{"formula": "(100) TiN surface", "sg": "No. 225", "case": "optimized 1×1 slab, 16.9 Å thick, cut between layers with spacing d = 2.12 Å, Ti + N termination at both top and bottom", "xc": "r²SCAN", "vacuum work function [eV]": 2.76, "expt.": "TiN (Fm-3m): work function = 3.9 eV (device electrode)"}
{"formula": "Ir(111) under 3% of biaxial tension", "xc": "r²SCAN+rVV10", "remark": "the program warned about an electronic state", "vacuum work function [eV]": 5.58}
{"formula": "(310) CuAl2 surface", "sg": "No. 140", "case": "outer planes as cut: Al/Al/Al/Al at depths of 0.0/0.1/1.3/1.4 Å, axes: 6.0 × 6.0 × 4.9 Å", "xc": "rev-vdW-DF2", "remark": "not checked against measurements", "vacuum work function [eV]": 4.07}
{"formula": "MoSi2", "case": "(4 3 -3)-oriented surface, C11b structure, unreconstructed, vicinal to (110)", "xc": "RPBE on rescaled PBEsol geometries", "remark": "not checked against measurements", "vacuum work function [eV]": 4.01}
{"formula": "(310) Al surface", "sg": "No. 225", "case": "surface relaxed with 1×1 periodicity, 15.8 Å slab terminated at a 0.63 Å interplanar gap", "xc": "r²SCAN", "vacuum work function [eV]": 4.26, "expt.": "Al (Fm-3m): work function = 4.41 eV"}
{"formula": "(10-12) VSi2 surface", "sg": "No. 180", "case": "outer planes as cut: Si2/Si/VSi/V at depths of 0.0/0.4/0.8/1.2 Å", "xc": "RPBE//rev-vdW-DF2", "remark": "not checked against measurements", "vacuum work function [eV]": 4.66, "expt.": "VSi2 (P6222): work function = 3.2 eV (298 K)"}
{"formula": "(011) NiSi surface", "sg": "No. 62", "case": "outer planes as cut: Si2/Si2/Ni2/Ni2 at depths of 0.0/1.0/1.7/2.1 Å, axes: 5.2 × 3.4 × 5.6 Å", "xc": "rev-vdW-DF2", "remark": "not checked against measurements; the surface reconstructs far from this termination", "vacuum work function [eV]": 4.61, "expt.": "NiSi (Pnma): work function = 4.82 eV"}
{"formula": "(111) Ni2Si surface", "sg": "No. 62", "case": "outer planes as cut: Si/Ni/Ni/Ni at depths of 0.0/0.6/0.7/0.9 Å, axes: 5.0 × 3.7 × 7.0 Å", "xc": "rev-vdW-DF2", "remark": "not checked against measurements", "vacuum work function [eV]": 5.06, "expt.": "Ni2Si (Pnma): work function = 4.94 eV"}
{"formula": "NiAl", "sg": "No. 221", "case": "(3 2 -1)-oriented surface, unreconstructed (110) vicinal", "xc": "GGA-PBEsol", "remark": "not checked against measurements", "vacuum work function [eV]": 4.62}
{"formula": "(201) RhSi surface", "sg": "No. 62", "case": "outer planes as cut: RhSi/Rh/Si/Si at depths of 0.0/0.3/0.6/1.0 Å, axes: 5.6 × 3.1 × 6.4 Å", "xc": "optB88-vdW//rev-vdW-DF2", "remark": "not checked against measurements", "vacuum work function [eV]": 4.80}
{"formula": "Cu(100) with a quarter monolayer of N", "xc": "RPBE", "remark": "the added element's arrangement is assumed", "vacuum work function [eV]": 4.76}
{"formula": "RuAl", "sg": "No. 221", "case": "(3 -1 1)-oriented surface, unreconstructed, vicinal to Al-ended (100), lowest-energy edge termination in PBEsol at midway chemical potentials, whose least coordinated atom is Al with 6 neighbours, stoichiometric", "xc": "GGA-PBEsol", "remark": "not checked against measurements", "vacuum work function [eV]": 4.10}